DFT results

compound & symmetry & method & result \\
\hline
Ni$_{3}$Ga$_{2}$S$_{2}$ & R$\bar{3}$m, no. 166 & r2SCAN & L* 72; redness (a*) 0.00; b* coordinate in CIELAB colour space 3; chroma C* 3 \\
Ti3Ge & I-4 & r2SCAN & ⟨q$_{Bader}$⟩(Ti) 0.70 e; ⟨q$_{Bader}$⟩(Ge) -2.10 e \\
K2MgB4N4H20 & I41/a & r2SCAN & computed energy gap 5.38 eV \\
Ba$_{2}$SrPt$_{4}$Sb$_{3}$ & P$\bar{4}$m2, no. 115 & r2SCAN+rVV10 & average interband dielectric loss factor ε″ over the 800–2500 nm band 20 \\